DFT results

When TiTaN (Cmmm, orthorhombic) (strained +3.6% in shear between [100] and [001]) is calculated with DFT-PBE, the avg. NN distance r_NN is 2.077 Å, the min. Ta–1NN distance is 2.092 Å and the distance from tantalum to the furthest atom in its first coordination sphere is 2.170 Å.
When V2W5N7 (Amm2, orthorhombic) (strained +3% in shear between [010] and [001]) is calculated with DFT-PBE, the avg. NN distance r_NN is 2.146 Å, the min. V–1NN distance is 2.135 Å and the distance from vanadium to the furthest atom in its first coordination sphere is 2.167 Å.